{"formula": "P42/mnm TaO2(100) on R-3 ZnSnF6(01-12)", "xc": "r2SCAN+rVV10 with HSE06 band edges", "remark": "this method failed a lab check: a barrier's change between two metals on one substrate", "n-SBH [eV]": 0.334, "p-SBH [eV]": 5.99}